At the DFT (r2SCAN) level, Ag₂BiCu₄O₈ (space group C2/m, #12) (remark: the magnetic order is undecided) shows a net magnetization of 0.07 μB/atom.

At the r²SCAN+U level, chrysoberyl-type BeCr₂O₄ shows a formation energy from the elements of -2.58 eV/atom.

At the DFT (r2SCAN) level, Hf₃Pd₃Sb₄ (space group I-43d, #220) shows a formation energy from the elements of -0.63 eV/atom.

At the DFT (r2SCAN) level, Bi₂C₃Hf₂HgZr₂ (space group P-3m1, #164) shows a cell volume per atom of 19.3 Å³/atom.

At the DFT (r2SCAN) level, CuGeMg (space group P4/nmm, #129) shows a bulk modulus of 84 GPa.

According to r²SCAN+rVV10, AsNa₂SSe₂ (space group C2/m, #12) has a net magnetization of 0.00 μB/atom.

According to r²SCAN+D4, GeLa₃Te₂ (space group Immm, #71) has a net magnetization of 0.00 μB/atom.

According to r²SCAN+rVV10, Sr3Zr4Zn10 (space group P-6m2) has a ρ_calc of 5.48 g/cm^3, an energy above the lowest-energy combination of other phases of 12 meV per atom, a cohesive energy per atom of 3.05 eV/atom and a Fermi-level density of states of 0.54 per eV per atom.

At the DFT (r2SCAN) level, Pt₂Ta (space group Immm, #71) shows a formation energy from the elements of -0.80 eV/atom.

According to r²SCAN+rVV10, the (0001) surface plane of MoPo₂ (space group P6₃/mmc, #194) has a valence band maximum below the vacuum level of 4.48 eV.

At the DFT (r2SCAN) level, Mg₂RhSb (space group F-43m, #216) shows a formation energy from the elements of -0.28 eV/atom.

At the DFT (r2SCAN) level, Cu₄V (space group I4/m, #87) (spin-paired calculation) shows a cell volume per atom of 11.9 Å³/atom.